First-principles data

According to B3LYP-D4/C-PCM, the first transition state in the aqueous cleavage of the Si-N bond of Si(NHSiH3)2F-NHSiH3 (a cluster model of silicon nitride) by HF with HCl (3 further explicit waters, etchant at 1 mol/L, its parts already together, associative path; at this point: Si-F forms) has a Si-N distance (bond to the leaving group) of 1.820 Å, a magnitude of the imaginary frequency of 71 cm-1, a Si-F distance (forming bond) of 2.744 Å and an angle between the forming bond and the bond to the leaving group of 69 degrees. At the ωB97M-V/SMD//B3LYP-D4 level, the aqueous SiH2(SiH3)–Br + H3O⁺ acid hydrolysis reaction (Si–Br cleavage, cluster model of Si following a halogen etch) (extra explicit waters: 3, etchant: 1 M, mechanism: associative) (remark: this method missed its lab check; probably too high, as the hydronium must stay beside the bond) shows an electronic energy of the reactant complex relative to the separated reactants of -22.1 kJ/mol, an electronic energy of the intermediate relative to the separated reactants (adduct) of -22.4 kJ/mol, an electronic energy of the second transition state relative to the separated reactants (Si-Br breaks and H transfer) of -9.7 kJ/mol and an electronic energy of the product complex relative to the separated reactants of -19.5 kJ/mol. At the binary-encounter-Bethe (BEB) theory on Hartree-Fock orbitals with an ωB97M-V threshold level, gaseous TiCl3 (name: titanium trichloride) (remark: not checked against measurements; Hartree-Fock's electronic state may differ from DFT's) shows a total electron-impact ionization cross section at 10 eV of 0.0982 Å², a total electron-impact ionization cross section at 12 eV of 0.467 Å², a total electron-impact ionization cross section at 15 eV of 1.70 Å², a total electron-impact ionization cross section at 20 eV of 4.93 Å², a total electron-impact ionization cross section at 30 eV of 8.87 Å² and a total electron-impact ionization cross section at 50 eV of 11.9 Å². According to DFT-PBEsol, polar orthorhombic HfO2 with Sn substituting for 6.25% of the cations ((001) film, in-plane biaxial strain -2%, a single quasi-random Hf30Sn2O64 configuration) (remark: not checked against measurements) has a mean static permittivity (at fixed strain) of 20.5, a static permittivity normal to the film (at fixed strain) of 21.4, a mean optical permittivity of 5.15, a static permittivity along the long axis a (at fixed strain) of 18.3, a static permittivity along b (at fixed strain) of 21.9 and a static permittivity along the polar axis c (at fixed strain) of 21.4. According to r²SCAN+rVV10, the etch step *RuCl2 + *Cl → RuCl3(g) (the Ru is an adatom, and takes Cl from the terrace) on Ru(0001) with 1.0 Cl/nm² on the terrace (A = 1.01 nm² per surface cell) (remark: the open-shell product is less sure) has a zero-point correction to the reaction energy (to the separated products) of -0.05 eV. According to DFT (LDA), vacancy-compensated Er-doped Hf0.5Zr0.5O2 in the antipolar Pbca structure, 6.25% Er on cation sites, 1.56% V_O on O sites (unstressed, disorder represented by a single Hf15Zr15Er2O63 quasirandom cell) (remark: not checked against measurements) has a shortest edge of the pseudocubic cell of 4.982 Å, a middle edge of the pseudocubic cell of 5.042 Å and a longest edge of the pseudocubic cell of 5.203 Å. At the hybrid DFT (HSE06) level, a pair made of a F interstitial and a H interstitial (F_i–H_i) in monoclinic ZrO2 (space group P21/c, monoclinic) (charge -1, spin 1/2, about C1 symmetry, nucleus: Zr with 7 O at 2.08 to 2.27 Å, 3.24 Å from the atom with the most spin) (remark: hardly checked against measurements for such a metal; this charge is never the stable one; much of the isotropic part may be the PAW potential's error; the isotropic part is numerically unsure by about 3 MHz; the orbital term is left out, and may be large; the isotropic part lacks core polarization) shows a principal ⁹¹Zr hyperfine value (smallest in size) of 15.2 MHz, a principal ⁹¹Zr hyperfine value (middle in size) of 29.4 MHz and a principal ⁹¹Zr hyperfine value (largest in size) of 33.1 MHz. According to r²SCAN-D4/SMD//B3LYP-D4 with 12 explicit outer waters, the aqueous equilibrium [NbOF2(OH)(H2O)2] ⇌ [NbOF2(OH)2(H2O)]⁻ + H⁺ (remark: the same calculation in ωB97M-V/SMD missed its lab check; the method's mean absolute error on like measurements is 2.6 log units) has a pKa at 25 °C of 2.2. According to ωB97X-D3(BJ), the first-order saddle point along the gas-phase oxidative-addition pathway from IrCl(CO)3 + HCl to IrHCl2(CO)3 (on the S = 0 spin surface) has a magnitude of the imaginary frequency of 682 cm-1 and a total Hirshfeld charge on the first reactant's atoms of 0.16 e. At the r²SCAN+rVV10 level, a single Mo adatom on one layer of pseudomorphic Ru on Ir(111) (remark: this method missed its lab check on metal adatoms; the program warned about an electronic state; the added element's arrangement is assumed) shows an adsorption energy from the free atom (negative if bound) of -5.603 eV. According to DFT (r2SCAN), ZnO (space group P63mc) doped with 2.6×10²¹ cm⁻³ Ti (6.25% of the Zn sublattice) (periodic arrangement of neutral dopant atoms, cell size and shape as in the undoped r2SCAN bulk) (remark: the same calculation in HSE06 missed its lab check) has a change from spin-orbit coupling in the optical effective mass (undoped host with as many electrons in rigid bands) of 0.0 %. At the ωB97M-V//ωB97X-D3(BJ) level, the gas-phase ligand exchange Al(CH3CH(CH3)O)(CH3)2 + SiH3N(CH3)2 → Al(N(CH3)2)(CH3)2 + SiH3OCH(CH3)2 (remark: not checked against measurements) shows a reaction enthalpy at 298 K of 6.0 kJ/mol, a Gibbs energy of reaction at 100 °C and 1 bar of 11.7 kJ/mol, a Gibbs energy of reaction at 200 °C and 1 bar of 12.9 kJ/mol, a Gibbs energy of reaction at 300 °C and 1 bar of 14.1 kJ/mol and a Gibbs energy of reaction at 400 °C and 1 bar of 15.2 kJ/mol. At the PBE0-D3(BJ) on r²SCAN+rVV10 geometries level, one NH3 molecule in H-free a-SiO_xC_y with 9 at.% C (cell composition Si42C10O64) (closest guest–host pair H···O at 1.70 Å, in one cell's bottleneck, bounded by a ring of 9 Si, 2 C and 7 O and centred 1.57 Å from the nearest atom of the glass without the guest) (remark: not checked against measurements; the glass is a bond-switching model; for the intact gas, which may also react with the glass) shows a barrier to permeation (highest point of the easiest path through the glass, relative to the free gas) of 1.68 eV and a barrier to diffusion (highest point of the easiest path through the glass, relative to the lowest site) of 2.55 eV. At the DFT (LDA) level, an anatase cell of 8 TiO2 units with 1 Er and 1 Ta occupying Ti positions (relaxed to zero stress, lowest-energy configuration sampled) (remark: the same calculation in r2SCAN+rVV10 missed its lab check; these methods wrongly put other TiO2 phases below rutile) shows an energy relative to the rutile phase of -33.3 meV per formula unit. At the HISS + transition-state theory with r²SCAN prefactors level, V_O defect in amorphous InGaZnO4 with a low density of 5.53 g/cm³ (structure 7, 168 atoms per cell) (remark: a learned potential made the glass; not checked against measurements; the highest saddle's energy is only estimated) shows an activation energy of the defect's diffusivity (charge +2, 100 to 400 °C) of 1.81 eV and a log10 of the diffusivity's Arrhenius prefactor in cm²/s (charge +2, 100 to 400 °C) of -0.9. According to optB88-vdW//rev-vdW-DF2, Mo adsorbed on the Si-terminated (112) surface of tetragonal MoSi2 with 14.5 preadsorbed O atoms per nm² (lateral cell area: 1.24 nm²) (remark: the same calculation in rev-vdW-DF2 missed its lab check on clean surfaces; the surface itself rearranges; the layer rearranges into a higher form than its reference, and a lower one may exist; the layer has a lower arrangement that the search missed; may include a further rebuilding of the surface) has a formation energy (against Mo(s)) of 0.62 eV and a change in adsorption energy from the clean surface (positive if weaker) of -0.09 eV. According to transition-state theory on rev-vdW-DF2//r²SCAN+rVV10, MoCl5 adsorbed on a full inhibitor layer of N,N-dimethylaniline (bound by PhNMe2 → C8H10N* + ½ H2; 2.0 per nm²), less one molecule per cell, on clean W(110) (slab cell with a surface area of 1.48 nm²) (remark: not checked against measurements; with estimated vibrations) has a Arrhenius activation energy of molecular desorption (400 °C) of 6.18 eV, a log10 of the rate constant of molecular desorption in s⁻¹ (250 °C) of -40.9, a log10 of the rate constant of molecular desorption in s⁻¹ (400 °C) of -27.6 and a log10 of the rate constant of molecular desorption in s⁻¹ (550 °C) of -19.2. According to PBEsol + a Boltzmann-Landauer line model, a polycrystalline CsCl-prototype NiAl wire with a 2-nm nonconductive liner (aspect ratio 2, 295 K, diffuse walls, grain length = line width) (remark: not checked against measurements; some of the line model's inputs missed their lab checks; the grain boundaries' resistance may not be converged; the grain boundaries' resistance may depend on the cell) has a resistance per length (10 nm wide trench) of 2410 Ω/μm, a resistance per length (15 nm wide trench) of 552 Ω/μm, a resistance per length (20 nm wide trench) of 222 Ω/μm and a resistance per length (50 nm wide trench) of 18.2 Ω/μm. According to ωB97M-V//r²SCAN+rVV10, HNMe2 adsorbed on Ge(100)-(2×1), with one H on each dimer atom (intact molecule, surface coverage 0.78 nm^-2) (remark: not checked against measurements) has an adsorption energy (negative if bound) of -0.36 eV. According to binary-encounter-Bethe (BEB) theory on Hartree-Fock orbitals with an ωB97M-V threshold, gaseous SiCl2(OSiMe3) (name: dichloro(trimethylsiloxo)silicon) (remark: not checked against measurements) has a total electron-impact ionization cross section at 70 eV of 21.1 Å², a total electron-impact ionization cross section at 100 eV of 20.5 Å², a total electron-impact ionization cross section at 200 eV of 16.1 Å², a total electron-impact ionization cross section at 500 eV of 9.37 Å² and a total electron-impact ionization cross section at 1000 eV of 5.65 Å². At the HSE06//r²SCAN+rVV10 level, the removal of one surface atom as SiH3(g) on Si(110), with one H on each top Si atom, after adsorbing 6.4 H per nm² (1.25 nm² cell) (remark: not checked against measurements; a rebuilt layer, which a real surface needn't reach; an upper bound) shows a removal energy (at the easiest site found, with any ligands taken from the surface) of 3.08 eV. At the rev-vdW-DF2 level, SiH4* → SiH3* + H* on Mo(110) precovered with 7.1 F/nm² (lateral cell area: 1.12 nm²) (remark: the layer rearranges into a higher form than its reference, and a lower one may exist) shows a Si-H distance in the transition state (breaking bond) of 1.91 Å, a magnitude of the transition state's imaginary frequency (rigid slab) of 297 cm-1, a net Bader charge on the adsorbate in the transition state of -0.64 e and a zero-point correction to the forward barrier of -0.03 eV. According to r²SCAN with spin–orbit coupling + Boltzmann transport with a constant mean free path, Ca2InN (space group Cmcm, orthorhombic) (geometry optimized at the r²SCAN level, axis convention a < c < b) (remark: the same calculation in r2SCAN missed its lab check; so anisotropic that a polycrystal's value can lie far from the mean; numerically unsure, as it hardly conducts in one direction) has an ordinary weak-field Hall coefficient at 295 K (negative if electron-like) (field along a) of 12.5 ×10⁻¹⁰ m³/C, an ordinary weak-field Hall coefficient at 295 K (negative if electron-like) (field along b) of 12.1 ×10⁻¹⁰ m³/C, an ordinary weak-field Hall coefficient at 295 K (negative if electron-like) (field along c) of 10.7 ×10⁻¹⁰ m³/C and an ordinary weak-field Hall coefficient at 295 K (negative if electron-like) (averaged over directions) of 11.8 ×10⁻¹⁰ m³/C. At the DFT (r2SCAN) level, SiGe (F-43m) with Ga replacing 3.12% of the Si atoms (7.3×10²⁰ cm⁻³) (ordered alloy, neutral dopants in a periodic supercell, undoped r2SCAN lattice parameters, without SOC) (remark: the same calculation in HSE06 missed its lab check) shows an optical effective mass (undoped host with as many holes in rigid bands) of 0.317 m_e and a unscreened plasma energy (undoped host with as many holes in rigid bands) of 1.78 eV. According to LC-ωPBE-D3(BJ)/SMD//B3LYP-D4, HO2⁻ oxidation of the silicon–hydrogen bond of Si(OH)F2-H in aqueous medium (1 M etchant, +3 explicit H2O, multi-step oxidation) (remark: this method missed its lab check) has a Gibbs energy barrier at 25 °C (largest rise from the reactants or any minimum reached first, even off the path) of 102.8 kJ/mol and a log10 of the Eyring rate per bond in s⁻¹ (25 °C, 1 mol/L of etchant) of -5.2. According to RPBE, Ag_2 on clean TaC(100) (lowest-energy isomer identified, without surface reaction) (remark: the same calculation in r2SCAN+rVV10 missed its lab check) has a binding energy per atom against isolated adatoms (positive if bound) of 0.13 eV, an energy to detach one atom as an isolated adatom of 0.26 eV, an energy per atom relative to the bulk metal of 0.72 eV and a binding energy per atom against free atoms (positive if bound) of 1.29 eV. According to DFT (r2SCAN), dysprosium-doped HfO2 in the polar Pca2_1 phase, Dy on 6.25% of cation sites with compensating V_O on 1.56% of O sites (no applied stress, random alloy modelled by one Hf30Dy2O63 SQS, single-domain, axis convention: 1 the longest axis, 3 parallel to P on the fluorite-referenced branch) (remark: not checked against measurements) has a piezoelectric constant d33 of -1.6 pm/V, a piezoelectric constant d31 of -3.2 pm/V, a piezoelectric constant d32 of -1.9 pm/V, a piezoelectric constant d15 of -3.2 pm/V, a piezoelectric constant d24 of 6.6 pm/V and a piezoelectric constant d33,f of a clamped film (along c) of -3.17 pm/V. At the HSE06 (relaxed in HSE06) + transition-state theory with r²SCAN prefactors level, interstitial H in amorphous In-Ga-Zn oxide (In:Ga:Zn = 5:1:6) (162-atom sample no. 1) (remark: a learned potential made the glass; the activation energy is too high, to judge by measurements) shows an activation energy of the defect's diffusivity (charge +1, 100 to 400 °C) of 1.09 eV and a log10 of the diffusivity's Arrhenius prefactor in cm²/s (charge +1, 100 to 400 °C) of -1.2. At the DFT-PBEsol level, calcium-doped Hf0.5Zr0.5O2 in the polar Pca2_1 phase, Ca on 3.12% of cation sites with compensating V_O on 1.56% of O sites (in-plane cell vectors of the polar phase's (111) plane scaled by -2% biaxial strain, own orientation of lowest energy, one special quasi-random Zr16Hf15CaO63 cell) (remark: not checked against measurements) shows a shortest edge of the pseudocubic cell of 5.010 Å, a middle edge of the pseudocubic cell of 5.048 Å and a longest edge of the pseudocubic cell of 5.198 Å. According to transition-state theory with Eckart tunneling on CCSD(T)//ωB97X-D3(BJ), the gas-phase ligand exchange TaCl5 + SiH2Cl2 → TaHCl4 + SiHCl3 (remark: not checked against measurements; its basis overbinds saddles with such heavy atoms, so the barrier is probably too low) has a log10 of the rate constant in cm³ molecule⁻¹ s⁻¹ (100 °C, high-pressure limit) of -25.0, a log10 of the rate constant in cm³ molecule⁻¹ s⁻¹ (200 °C, high-pressure limit) of -22.9, a log10 of the rate constant in cm³ molecule⁻¹ s⁻¹ (300 °C, high-pressure limit) of -21.5 and a log10 of the rate constant in cm³ molecule⁻¹ s⁻¹ (400 °C, high-pressure limit) of -20.5. According to transition-state theory on rev-vdW-DF2//r²SCAN+rVV10, the reaction In (adatom) + Si (top layer) → In (top layer) + Si (adatom) (an adatom's exchange into the top layer) on clean Si(001)-2×1 with −3.0% in-plane biaxial strain (lateral cell area of 2.22 nm²) (remark: not checked against measurements) has a log10 of the rate constant of crossing the barrier in s⁻¹ (400 °C) of 2.4, a log10 of the rate constant of crossing the barrier in s⁻¹ (600 °C) of 4.9, a log10 of the rate constant of crossing the barrier in s⁻¹ (800 °C) of 6.5 and a log10 of the rate constant of crossing the barrier in s⁻¹ (1000 °C) of 7.6. According to rev-vdW-DF2, F substituting for one Si atom at a depth of 2.7 Å in Si-terminated IrSi(011) (unit cell with b < a < c) has a height of F above the clean surface's top atoms of -3.07 Å, a displacement of F from the lattice site of 0.48 Å, a distance from F to the nearest Ir of 2.18 Å, a distance from F to the nearest Si of 2.66 Å, a Bader charge of F of -0.65 e and a largest displacement of a host atom of 0.25 Å.